{"formula": "Ba4Ca2Si6O12(CN2)3N2", "sg": "P-1", "xc": "PBE0, of the electrons alone, at long wavelengths", "refr. index": 1.705, "optical birefringence": 0.136}
{"formula": "Li5Cu3Ti3GeO12", "sg": "P-1, triclinic", "xc": "r²SCAN+U, of the electrons alone, at long wavelengths", "refr. index": 2.235, "optical birefringence": 0.244}
{"formula": "Rb3Ba2WReSiO12", "sg": "P-1", "xc": "r²SCAN0, of the electrons alone, at long wavelengths", "refr. index": 1.569, "optical birefringence": 0.022}
{"formula": "Pb4MgSeS4", "sg": "I4/m, tetragonal", "xc": "r²SCAN, of the electrons alone, at long wavelengths", "refr. index": 3.339, "optical birefringence": 0.062}
{"formula": "AcZrNbO6", "sg": "P-31c, trigonal", "xc": "r²SCAN, of the electrons alone, at long wavelengths", "refr. index": 2.044, "optical birefringence": 0.187}
{"formula": "MgAl2Ti3O10", "sg": "Amm2, orthorhombic", "xc": "HSE06, of the electrons alone, at long wavelengths", "refr. index": 1.984, "optical birefringence": 0.077}
{"formula": "Na6Cu3ZrTi2O12", "sg": "C2/m, monoclinic", "xc": "HSE06, on the structure from r²SCAN, of the electrons alone, at long wavelengths", "refr. index": 1.979, "optical birefringence": 0.427}
{"formula": "FeTi6SbO16", "sg": "C2/m, monoclinic", "xc": "PBEsol+U, on the structure from r²SCAN+U, of the electrons alone, at long wavelengths", "refr. index": 2.702, "optical birefringence": 0.253}
{"formula": "CsRbLuGaO4", "sg": "Pca2_1, orthorhombic", "xc": "r²SCANh, of the electrons alone, at long wavelengths", "refr. index": 1.733, "optical birefringence": 0.006}
{"formula": "La6Y5ScO18", "sg": "P2_1/c, monoclinic", "xc": "r²SCAN, of the electrons alone, at long wavelengths", "refr. index": 2.075, "optical birefringence": 0.058}
{"formula": "CuB3SeS3", "sg": "C2/m, monoclinic", "xc": "r²SCAN, of the electrons alone, at long wavelengths", "refr. index": 2.585, "optical birefringence": 0.286}
{"formula": "CrWO5", "sg": "P4/n", "xc": "HSE06, on the structure from r²SCAN+U, of the electrons alone, at long wavelengths", "refr. index": 2.404, "optical birefringence": 0.549}